Task: estimate the GGA-PBEsol result for V on Nb's site at the 1/2⟨111⟩ screw dislocation in Nb (space group Im-3m) (Burgers vector 1/2⟨111⟩, line along ⟨111⟩, one defect per 8.5 Å of line).
Answer: distance from V to its nearest atom (in the bulk) 2.79 Å and Löwdin charge of V (in the bulk) 0.37 e

Task: estimate the r²SCAN result for V on Si's site at the perfect screw dislocation in SiC (space group F-43m) (Burgers vector 1/2⟨110⟩, line along ⟨110⟩, core structure: glide set, reconstructed with a double period, one defect per 12.3 Å of line).
Answer: distance from V to its nearest atom (at the core, charge 0) 1.98 Å, Löwdin charge of V (at the core, charge 0) 1.13 e, Hirshfeld moment of V (at the core, charge 0) 0.97 μB, distance of its best site from the core's centre (charge 0) 2.0 Å and excess Voronoi volume of its best site in the clean core (charge 0) 9.0 %

Task: estimate the GGA-PBEsol result for V on Pd's site at the 1/2⟨110⟩ edge dislocation in Pd (space group Fm-3m) (Burgers vector 1/2⟨110⟩, line along ⟨112⟩, glide plane (111), one defect per 9.5 Å of line).
Answer: distance from V to its nearest atom (at the core) 2.52 Å, Löwdin charge of V (at the core) 0.43 e, distance of its best site from the core's centre 4.3 Å and excess Voronoi volume of its best site in the clean core -2.2 %